- zinc telluride (ZnTe), Zn-site Nb: DD-RSH-CAM (remark: a charge may not be stable; a further charge may be stable) lowest stable charge state q -3 e
- a single Ag adatom at an A step (with a square microfacet) of Re(0001): RPBE ΔE(terrace → step foot) -0.372 eV
- clean titanium (0001) surface, ordered monolayer of the amine C8H19N (R-NH2 → RNH2*, R = octyl), 4.49 molecules per nm², 1 per cell: rev-vdW-DF2 (remark: not checked against measurements; r2SCAN+rVV10's magnetism here may be an artefact; without spin, though the layer may be magnetic) reaction energy per molecule relative to the uncoated surface and gas-phase molecules (negative = favorable) -1.69 eV, monolayer formation energy per unit area from the uncoated surface and the gas (negative if favourable) -7.6 eV/nm²
- a-Ta$_2$O$_5$ (4.7 OH/nm²), C atom (in C9H17N2Zr; bonded to H, 2 C and Zr; one of 5 alike) of the adsorbed product of the step O-H* + ZrCp(NMe2)3 → O-Zr(C5H5)(NMe2)2* + HNMe2, coverage 0.79 per nm²: r2SCAN on r2SCAN+rVV10 geometries (remark: one small patch, and a learned potential made the glass; the surface is metastable, as it has a lower form; the product may have lower forms) Bader charge on C in the ground state -0.15 e, net Bader charge of the core-ionized carbon atom, core-hole charge included -1.24 e, screening electrons gained by the adsorbate with the core hole (Bader count, which overstates charge transfer) 0.10, difference between the highest and lowest initial-state C 1s shifts of like atoms 0.16 eV
- monoclinic hafnium dioxide (P2$_1$/c, no. 14), pair made of Hf-site Sc and O-site S, charge +1, on the O site with 3 Hf at 2.04 to 2.14 Å, atom: S with 1 O at 1.70 Å, 1 Sc at 2.46 Å and 5 Hf at 2.50 to 3.34 Å, part of the defect: PBEsol ΔSCF on r2SCAN geometries (remark: such values missed their lab check, which had only other elements) ΔE$_B$(S 2p) relative to S_O (q = 0) 2.60 eV
- 4H-carborundum, pair made of a native C interstitial and C-site S, on the hexagonal site of C, net spin 1 μB at charge +1 and 0 μB at charge 0, in a metastable form at charge 0: DD-r2SCAN (remark: other motions may carry the capture; such barriers missed their lab check, and real ones can be far lower) ΔE$_b$ for e⁻ capture (Marcus), initial charge state +1 0.53 eV
- α-Al2O3 (R-3c), C on O's site next to interstitial Cu, in its lowest form at each charge: r2SCAN (remark: the spin is unsure; not checked against measurements) V$_{rel}$ (q = +1, E$_F$ = VBM) 15.2 Å³, relaxation volume for q = +1, E$_F$ at the CBM 23.1 Å³
- single B_Al defect 5.7 Å beneath the Al-terminated NiAl(100) surface: r2SCAN+rVV10 on rescaled rev-vdW-DF2 geometries (remark: the same calculation in rev-vdW-DF2 missed its lab check on pure metals; the clean slab may be magnetic) substitution energy E$_{sub}$ with BH$_3$ gas minus 3/2 H$_2$ as the B reservoir and solid Al as the Al reservoir 1.28 eV